Calculated properties

According to r²SCAN, Nb at the Σ9 (114)[1-10] symmetric tilt grain boundary in bcc Mo (substituting for Mo 1.9 Å from the boundary plane, one solute atom per 0.84 nm²) (remark: this method missed its lab check) has an E_seg relative to a substitutional site in bulk Mo (negative if bound) of 0.10 eV.